Q: What does r2SCAN+rVV10 with HSE06 band edges give for Sr₂PdO₃(001) on Ge(111)?
A: The valence offset (film less substrate) is -1.51 eV and the conduction offset (film less substrate) is -0.155 eV.

Q: What does r2SCAN+rVV10 with HSE06 band edges give for RbLuS₂(101̄4) on Te(101̄0)?
A: The valence offset (film less substrate) is -1.09 eV and the conduction offset (film less substrate) is 1.73 eV.

Q: What does r2SCAN+rVV10 with HSE06 band edges give for AgI(111)B on MoSe₂(0001)?
A: The valence offset (film less substrate) is -0.144 eV and the conduction offset (film less substrate) is 0.731 eV.

Task: estimate the r2SCAN+rVV10 with HSE06 band edges result for Fm-3m K2PtCl6(100) on P42/mnm SnO2(100), fit 2.
Answer: valence offset (film less substrate) 1.80 eV and conduction offset (film less substrate) 1.87 eV

Q: What does r2SCAN+rVV10 with HSE06 band edges give for MgGeO₃(111̄) on Cu₂CdGeS₄(010)?
A: The valence offset (film less substrate) is -1.12 eV and the conduction offset (film less substrate) is 1.77 eV.

Task: estimate the r2SCAN+rVV10 with HSE06 band edges result for P-4m2 InGaP2(112) [zincblende (110)] on I-42d CuInS2(110), fit 2.
Answer: valence offset (film less substrate) 0.182 eV and conduction offset (film less substrate) 0.774 eV

Q: What does r2SCAN+rVV10 with HSE06 band edges give for C2/c PrNbO4(22-1) on R-3m RbTmS2(0001) (remark: 4f levels left out)?
A: The valence offset (film less substrate) is -4.44 eV and the conduction offset (film less substrate) is -2.38 eV.

Task: estimate the r2SCAN+rVV10 with HSE06 band edges result for orthorhombic SrZrO₃(001) on AlInAs₂(112) [zincblende (110)].
Answer: valence offset (film less substrate) -3.60 eV and conduction offset (film less substrate) 0.309 eV

Task: estimate the r2SCAN+rVV10 with HSE06 band edges result for BiFeO₃(112̄0) on PrAlO₃(101̄4) (remark: 4f levels left out).
Answer: valence offset (film less substrate) 0.602 eV and conduction offset (film less substrate) -1.46 eV

Q: What does r2SCAN+rVV10 with HSE06 band edges give for P63mc CdBr2(0001) [4H polytype] on P21/c La2Si2O7(001)?
A: The valence offset (film less substrate) is -1.01 eV and the conduction offset (film less substrate) is -4.07 eV.

Q: What does r2SCAN+rVV10 with HSE06 band edges give for AgAlS₂(110) on Ta₃N₅(001)?
A: The valence offset (film less substrate) is 0.375 eV and the conduction offset (film less substrate) is 1.33 eV.

Q: What does r2SCAN+rVV10 with HSE06 band edges give for P42/mnm SnO2(100) on Pbcm PbO(100), fit 2?
A: The valence offset (film less substrate) is -2.37 eV and the conduction offset (film less substrate) is -2.42 eV.

Q: What does r2SCAN+rVV10 with HSE06 band edges give for CdTe(110) on GaP(110)?
A: The valence offset (film less substrate) is -0.247 eV and the conduction offset (film less substrate) is -1.17 eV.

Q: What does r2SCAN+rVV10 with HSE06 band edges give for InP(110) on Cu₂SiS₃(010)?
A: The valence offset (film less substrate) is -0.0597 eV and the conduction offset (film less substrate) is -1.18 eV.

Q: What does r2SCAN+rVV10 with HSE06 band edges give for Pm-3m Ca3SnO(110) on F-43m BeS(110)?
A: The valence offset (film less substrate) is 4.00 eV and the conduction offset (film less substrate) is 0.165 eV.

Q: What does r2SCAN+rVV10 with HSE06 band edges give for SnS(100) on LiZnP(110)?
A: The valence offset (film less substrate) is -0.214 eV and the conduction offset (film less substrate) is -0.837 eV.

Task: estimate the r2SCAN+rVV10 with HSE06 band edges result for ZnSiO₃(110) on RbSmO₂(0001) (remark: 4f levels left out).
Answer: valence offset (film less substrate) -4.68 eV and conduction offset (film less substrate) -4.02 eV

Q: What does r2SCAN+rVV10 with HSE06 band edges give for Rb₂Te(111) on HfS₂(0001)?
A: The valence offset (film less substrate) is 1.30 eV and the conduction offset (film less substrate) is 1.98 eV.

Q: What does r2SCAN+rVV10 with HSE06 band edges give for FeAs₂(010) on Ba₂ZnO₃(010)?
A: The valence offset (film less substrate) is -0.0988 eV and the conduction offset (film less substrate) is -3.24 eV.

Q: What does r2SCAN+rVV10 with HSE06 band edges give for InGaN₂(100) [wurtzite (11-20)] on ZnGeP₂(101)?
A: The valence offset (film less substrate) is -0.819 eV and the conduction offset (film less substrate) is -1.09 eV.

Q: What does r2SCAN+rVV10 with HSE06 band edges give for Aea2 Si2CN4(100) on Pm-3m Ca3SnO(110)?
A: The valence offset (film less substrate) is -3.80 eV and the conduction offset (film less substrate) is 1.73 eV.

Q: What does r2SCAN+rVV10 with HSE06 band edges give for cubic GeTe(110) on HfSiO₄(100)?
A: The valence offset (film less substrate) is 4.69 eV and the conduction offset (film less substrate) is -2.32 eV.

Task: estimate the r2SCAN+rVV10 with HSE06 band edges result for Pnnm CaCl2(010) on Pn-3m Cu2O(110).
Answer: valence offset (film less substrate) -2.12 eV and conduction offset (film less substrate) 2.97 eV

Task: estimate the r2SCAN+rVV10 with HSE06 band edges result for AlGaAs₂(100) [zincblende (110)] on InP(110).
Answer: valence offset (film less substrate) 0.139 eV and conduction offset (film less substrate) 0.507 eV

Task: estimate the r2SCAN+rVV10 with HSE06 band edges result for Li₃Sb(110) on CuGaSe₂(110).
Answer: valence offset (film less substrate) 0.714 eV and conduction offset (film less substrate) 0.379 eV

Task: estimate the r2SCAN+rVV10 with HSE06 band edges result for MoSe₂(0001) on MgB₉N(0001).
Answer: valence offset (film less substrate) 0.364 eV and conduction offset (film less substrate) -0.588 eV

Q: What does r2SCAN+rVV10 with HSE06 band edges give for hexagonal BN(0001) on Ag₂O₃(110)?
A: The valence offset (film less substrate) is 0.793 eV and the conduction offset (film less substrate) is 4.61 eV.

Q: What does r2SCAN+rVV10 with HSE06 band edges give for La₂SiO₅(100) on RuP₂(010)?
A: The valence offset (film less substrate) is -2.68 eV and the conduction offset (film less substrate) is 2.52 eV.

Q: What does r2SCAN+rVV10 with HSE06 band edges give for Ba₅Nb₄O₁₅(0001) on Ca₂Si(100)?
A: The valence offset (film less substrate) is -3.81 eV and the conduction offset (film less substrate) is -0.386 eV.

Q: What does r2SCAN+rVV10 with HSE06 band edges give for ScPtSb(110) on TiO₂(110) [P4₂/mnm]?
A: The valence offset (film less substrate) is 3.29 eV and the conduction offset (film less substrate) is 0.688 eV.

Task: estimate the r2SCAN+rVV10 with HSE06 band edges result for K₂PtCl₆(110) on BaSnO₃(110).
Answer: valence offset (film less substrate) -0.658 eV and conduction offset (film less substrate) -0.318 eV

Q: What does r2SCAN+rVV10 with HSE06 band edges give for B(011̄2) on monoclinic BiVO₄(010)?
A: The valence offset (film less substrate) is 2.38 eV and the conduction offset (film less substrate) is 1.30 eV.